Calculated properties

Within DD-RSH-CAM, a substitutional As impurity at the O site in monoclinic hafnium dioxide (4e Wyckoff site with mixed coordination by hafnium (3) and oxygen (1), ⟨d⟩ = 2.19 Å over all neighbours) is found to have a closest arsenic–oxygen distance, charge state +7 of 1.73 angstrom and an As off-site displacement, q = +7 of 2.59 angstrom.